{"formula": "HfBr4 adsorbed on dried amorphous SiO2, with strained, exposed Si and 1.4 free OH per nm²", "case": "coverage 0.69 per nm², reacted: split into HfBr3 (on O and Si) and Br (on Si), 1 Br-Hf bond opened", "xc": "HSE06-D3//r²SCAN+rVV10", "remark": "the same calculation in r2SCAN+rVV10 missed its lab check; one small patch, and a learned potential made the glass; the surface is metastable, as it has a lower form; other products may be lower", "reactive adsorption energy from the gas (negative if exothermic) [eV]": -3.83}
{"formula": "amorphous In-Zn-O with In:Zn = 5:1", "case": "O atom (bonded to 3 In and 1 Zn; 3.06 Å from the defect) at interstitial H (charge -1; as a hydroxyl; nearest metals Zn at 2.4 Å, Zn at 2.5 Å, In at 2.7 Å, In at 2.7 Å and In at 3.5 Å)", "xc": "HSE06 on r²SCAN geometries", "remark": "such values missed their lab check; a learned potential made the glass; it may ionize in a larger cell; metals trap two of the electrons, and in HSE06 such forms are almost never as stable as charge +1; includes a lasting rearrangement of the glass; the sign means little, as η is near 1", "quadrupole coupling C_Q of ¹⁷O [MHz]": -3.30}
{"formula": "electron-induced ion-pair dissociation of gaseous Rh(SiH3)(CO)2 into SiH3⁺ and Rh(CO)2⁻", "xc": "B2GP-PLYP-D3(BJ)//ωB97X-D3(BJ)", "remark": "not checked against measurements", "thermochemical threshold energy at 0 K [eV]": 8.53}
{"formula": "orthorhombic HfO2 (space group Pbca, antipolar)", "case": "epitaxially strained to the (011) plane of the polar phase at 0% biaxial strain, in its own lowest-energy orientation", "xc": "r2SCAN", "remark": "not checked against measurements", "energy relative to the polar Pca21 film [meV per formula unit]": -15.3}